Computed values

formula  system  method  remark  transition-state energy relative to the gas-phase reactant [eV]
surface step AlH2(acac)* → AlH2* + acac* on the Pt(111) surface  acac: acetylacetonate  RPBE//rev-vdW-DF2  the path may rise further; only an estimate, as no saddle converged; further bonds break past the saddle  1.47
reaction Ni(CO)4* → Ni(CO)3* + CO* on Ni-terminated δ-Ni2Si(100) (axes b < a < c) precovered with 22.9 Ni per nm²  1.05 nm² surface supercell  RPBE//rev-vdW-DF2  -  -1.05
step 1,3-cyclohexadiene* → cyclo[CH2CHCHCHCHCH]* + H* on Mo(110) bearing a precoverage of 3.6 PF3 per nm²  1.12 nm² cell, chd: 1,3-cyclohexadiene  RPBE//rev-vdW-DF2  any barrier to entering the layer is left out  -0.15
the reaction ScCp3* → Sc(cyclo[CCHCHCHCH])Cp2* + H* on Sc/Si-terminated ScSi(010) (axes c < a < b)  -  RPBE//rev-vdW-DF2  -  0.48